HSE06 run on Sr2MgZnBi4 [I-4m2], (100) surface, 4.5 Å film finished: calculated band gap = 0.87 eV
HSE06 run on rutile magnesium fluoride [P4_2/mnm, no. 136] finished: calculated band gap = 9.39 eV; vs observed: band gap 12.0 eV
LDA run on KFeAs [P4/nmm] finished: calculated band gap = 0.00 eV
r2SCAN+rVV10 run on trigonal YSc4GaN6 [P3m1, no. 156] finished: calculated band gap = 0.62 eV
PBEsol run on UPdSn [P63/mmc], (10-10) surface, 17.0 Å film finished: calculated band gap = 0.00 eV; vs observed: bulk UPdSn (CaIn2 type, P63/mmc): band gap 0 eV (a metal, no gap)
sX-LDA run on KSnH [Ama2], (100) surface, 11.7 Å film finished: calculated band gap = 0.27 eV
HSE06 run on tetragonal Sc4Bi2O (100) [I4/mmm, no. 139], t_film = 4.3 Å finished: calculated band gap = 0.00 eV
optB86b-vdW run on hexagonal K2HfH6 [P-62m, no. 189] finished: calculated band gap = 3.88 eV